DFT results

amorphous InGaZnO4 (cooled at 270 K/ps), O atom (bonded to 2 In and 1 Zn; 3.78 Å from the defect) at interstitial H (charge +1; as a hydroxyl; nearest metals Ga at 2.3 Å, Zn at 2.5 Å, Zn at 2.6 Å, Ga at 2.6 Å and Zn at 2.8 Å) / HSE06 on r2SCAN geometries (remark: such values missed their lab check; a learned potential made the glass; includes a lasting rearrangement of the glass) / ¹⁷O QCC (C_Q): 3.95 MHz